Calculated properties

At the DFT-r2SCAN level, Sr2SnO(PO4)2 (space group No. 15) shows a second-order elastic constant C11 of 177 GPa, a second-order elastic constant C12 of 61.7 GPa, a second-order elastic constant C13 of 75.5 GPa, a second-order elastic constant C22 of 234 GPa, a second-order elastic constant C23 of 67.9 GPa and a second-order elastic constant C33 of 142 GPa.